Crystal & System & Functional & Remark & Result \\
\hline
reaction MoO(acac)2(OH)* → MoO2(acac)2* + H* on Mo(321) & acac: acetylacetonate & r2SCAN+rVV10//rev-vdW-DF2 & this method puts whole depositions too far uphill & reaction energy with each species adsorbed separately 0.12 eV \\
O-precovered Ru(0001) (θ = 0.25 ML, hcp hollows, 2×2 structure) & reaction Hf(NEtMe)4 → Hf(NEtMe)3* + NEtMe* (Hf(NEtMe)4 = tetrakis(ethylmethylamido)hafnium), 1.01 nm² cell & optB88-vdW//r2SCAN+rVV10 & not checked against measurements & E(adsorbed products) − E(separated reactants), with the surface annealed -2.90 eV \\
dried amorphous SiO2, with strained, exposed Si and 1.4 free OH per nm² & reaction PH2(tBu) → PH2* + tBu* (opening one of the surface's Si-O bonds; PH2(tBu) = (tert-butyl)phosphine), 1.45 nm² cell & optB88-vdW//r2SCAN+rVV10 & not checked against measurements; one patch of a glass that a learned potential made; the slab has a lower form & E(adsorbed products) − E(separated reactants), with the surface annealed -1.00 eV \\
the reaction Rh(acac)* + O* → Rh* + CH3C(O)2CHC(CH3)O* on Rh(111) & acac: acetylacetonate & rev-vdW-DF2 & this method puts whole depositions too far uphill & reaction energy with each species adsorbed separately 1.04 eV \\